Simulation summary

Br substituting for Se (3-fold site) in GeSc2Se2Te2 in R3m (1 in 8) was studied in LDA, where its DOS within ~0.4 eV of EF equals 0.305 states/eV per atom.